First-principles data

Al3Cu2 (P-3m1, #164), Cl_i defect, with one Cu atom displaced off-site by DFT (r2SCAN) → defect relaxation volume (180-site supercell) 22.0 Å3, shortest defect–Al distance 2.19 angstrom